Simulation summary

Crystal  Space group  Functional  Average interband dielectric loss factor ε″ over the 800–2500 nm band
Co2TiIn  P4/mmm  DFT-r2SCAN  13
Ti₂IrIn  P4/mmm  DFT-r2SCAN  24
Ca2MgAg3Sn4  P-4m2  DFT-r2SCAN  23
Sr2PtCuN  P4/mmm  DFT-r2SCAN  9.2
BaGe2  P-3m1  DFT-r2SCAN  14
Ba2Ir2In  C2/c  DFT-r2SCAN  19
Ba₃Pd₄Sb₄  Pmmm  r2SCAN+rVV10  13
Pd₄AuZn₃  P4/mmm  DFT-r2SCAN  23
NiCu₄Au₃  I4/mmm  DFT-r2SCAN  36
HfTaSe₄  P2/m  r2SCAN+rVV10  4.0
HfFe₂P₂  I4/mmm  DFT-r2SCAN  31
Hf₄Zn₂CN  P-3m1  DFT-r2SCAN  25
Pd₈GaSn₂  Immm  DFT-r2SCAN  37
Y₆InAs₂Te₃  C2/m  r2SCAN+rVV10  14
Dy3Ir3Ga8  Immm  DFT-r2SCAN  31
LaTeS  P4/nmm  r2SCAN+rVV10  2.2
V₂AlC  R-3m  DFT-r2SCAN  41
Pd₂Al₃  I4/mmm  DFT-r2SCAN  25
Ba2ZnSi3  Fmmm  DFT-r2SCAN  13
Mg₃Pd₄Cu  R-3m  DFT-r2SCAN  29
BaAu3Zn2  Cmcm  DFT-r2SCAN  43
YPtP  P6₃/mmc  DFT-r2SCAN  22
BaPdInGe₂  I4mm  DFT-r2SCAN  52
ZrPd₆Au  P4/mmm  DFT-r2SCAN  34
NiRhIr₂  C2/m  DFT-r2SCAN  98
La₂Sc₂Ga₂O  I4/mmm  DFT-r2SCAN  31
Zr₅NiAs₃  P6₃/mcm  DFT-r2SCAN  38
Ca₂Ir₂Si₂C  C2/m  DFT-r2SCAN  23
ZrAuAl₂  Cmcm  DFT-r2SCAN  30
ordered Sc₃AsTe₀.₅S₁.₅  C2/m  DFT-r2SCAN  16
V2Rh3Ir3  Pmmm  DFT-r2SCAN  66
TbNiGe₃  Cmmm  DFT-r2SCAN  25